Computed values

[WC] Ni2B (I4/mcm), +1% uniaxial strain along [001]: mean density of states in a window of roughly ±0.2 eV centred on E_F = 0.599 states/eV per atom
[TM] S2 Se2 Sn1 Ti1 (Cm), -1.6% uniaxial strain along [010]: mean density of states in a window of roughly ±0.2 eV centred on E_F = 0.198 states/eV per atom
[r2SCAN meta-GGA] Al1 Ge3 Ni4 Y2 (P-4m2), -3% uniaxial strain along [100]: mean density of states in a window of roughly ±0.2 eV centred on E_F = 0.604 states/eV per atom, elastic strain energy = 6.892 meV atom⁻¹, uniaxial stress σ (positive in tension) = -4.648 GPa
[DFT-LDA] S4 Se2 Ta1 W2 (P3m1), +2.25% biaxial strain in the (0001) plane, other dimensions held: mean density of states in a window of roughly ±0.2 eV centred on E_F = 0.286 states/eV per atom
[r2SCAN meta-GGA] Sc2AgGa2 (P4/mbm): mean density of states in a window of roughly ±0.2 eV centred on E_F = 0.597 states/eV per atom, arithmetic mean of the Voigt and Reuss shear moduli = 55.78 GPa, Hill Young's modulus E_H = 138.6 GPa, elastic stiffness constant C11 = 160.0 GPa, elastic stiffness constant C12 = 47.02 GPa, elastic stiffness constant C13 = 67.76 GPa
[r2SCAN meta-GGA] Ag1 Ir1 La1 (Imma): mean density of states in a window of roughly ±0.2 eV centred on E_F = 0.466 states/eV per atom
[GGA-PBEsol] K2AlF6 (P-3m1), at 20 GPa: mean density of states in a window of roughly ±0.2 eV centred on E_F = 1.154 states/eV per atom
[r2SCAN meta-GGA] C1 Co1 Fe2 Sc1 (P4/mmm): mean density of states in a window of roughly ±0.2 eV centred on E_F = 0.905 states/eV per atom, degree of spin polarisation around E_F = -42.90 %, largest atomic spin magnetic moment = 2.382 μB
[r2SCAN meta-GGA] S2 Se4 Ta1 W2 (P3m1), at 4 GPa: mean density of states in a window of roughly ±0.2 eV centred on E_F = 0.285 states/eV per atom
[GGA-PBEsol] Cl3 Cs1 Ta1 (P63/mmc) (remark: doubtful: the k-mesh, or the interpolation on it, may be too coarse): mean density of states in a window of roughly ±0.2 eV centred on E_F = 0.343 states/eV per atom
[GGA-PBEsol] YPd2Zn (Pmma): mean density of states in a window of roughly ±0.2 eV centred on E_F = 0.503 states/eV per atom
[rev-vdW-DF2] MnS2 (P-3m1), +1.2% biaxial strain in the (0001) plane: mean density of states in a window of roughly ±0.2 eV centred on E_F = 0.468 states/eV per atom, mean Fermi velocity ⟨v_F⟩ = 2.426 10⁵ m/s, degree of spin polarisation around E_F = -44.86 %, largest atomic spin magnetic moment = 2.787 μB, magnetocrystalline anisotropy energy (positive for an easy axis) = -0.038 meV atom⁻¹, magnetocrystalline anisotropy constant K (K > 0 for an easy axis) = -0.356 MJ/m³; vs observed: unstrained MnS2 (Pa-3): ordered moment 5 μB (for Mn, 4.2 K)
[GGA-PBEsol] Fe4 Ga5 Mn1 (P4/mmm): mean density of states in a window of roughly ±0.2 eV centred on E_F = 0.991 states/eV per atom, degree of spin polarisation around E_F = -70.01 %, largest atomic spin magnetic moment = 2.155 μB
[GGA-PBEsol] Ag3 I6 Rb1 (Cmmm): mean density of states in a window of roughly ±0.2 eV centred on E_F = 0.394 states/eV per atom
[DFT-LDA] Bi4 Sb3 Se1 (Pm), on the lattice of Bi4As3Se: mean density of states in a window of roughly ±0.2 eV centred on E_F = 0.421 states/eV per atom
[r2SCAN meta-GGA] A15 Ti3Sb, -2.4% biaxial strain in the (001) plane: mean density of states in a window of roughly ±0.2 eV centred on E_F = 1.543 states/eV per atom, elastic strain energy = 17.51 meV atom⁻¹, half-trace of the in-plane stress tensor (compression negative) = -6.590 GPa
[HSE06 hybrid DFT] Al5 Cu1 Ni2 (Imm2): mean density of states in a window of roughly ±0.2 eV centred on E_F = 0.307 states/eV per atom
[HISS] Hf2 O1 Zr1 (Cc), +1% biaxial strain in the (001) plane: mean density of states in a window of roughly ±0.2 eV centred on E_F = 0.203 states/eV per atom, elastic strain energy = 3.457 meV atom⁻¹, half-trace of the in-plane stress tensor (compression negative) = 3.133 GPa
[WC] B4 Nb1 Zr2 (Immm), on the lattice of Ti2NbB4: mean density of states in a window of roughly ±0.2 eV centred on E_F = 0.341 states/eV per atom
[r2SCAN+SOC] Pt3 V1 (Pmmn): mean density of states in a window of roughly ±0.2 eV centred on E_F = 0.810 states/eV per atom, energy relative to the Pm-3m phase = 26.22 meV atom⁻¹
[DFT-LDA] N4 Sc2 Ta1 Zr1 (P2/m), +0.75% uniaxial strain along [001]: mean density of states in a window of roughly ±0.2 eV centred on E_F = 0.282 states/eV per atom
[HSE06 hybrid DFT] Ag2 La4 Mg1 Zn1 (R-3m), +0.5% uniaxial strain along [0001]: mean density of states in a window of roughly ±0.2 eV centred on E_F = 0.927 states/eV per atom, elastic strain energy = 0.146 meV atom⁻¹, uniaxial stress σ (positive in tension) = 0.327 GPa
[r2SCAN meta-GGA] RuZrNbN2 (R3m), -1% uniaxial strain along [0001]: mean density of states in a window of roughly ±0.2 eV centred on E_F = 0.560 states/eV per atom, elastic strain energy = 1.480 meV atom⁻¹, uniaxial stress σ (positive in tension) = -3.533 GPa
[HSE12s] Fe1 Pt3 Zn2 (P4/mmm): mean density of states in a window of roughly ±0.2 eV centred on E_F = 0.289 states/eV per atom, degree of spin polarisation around E_F = -23.34 %, largest atomic spin magnetic moment = 3.941 μB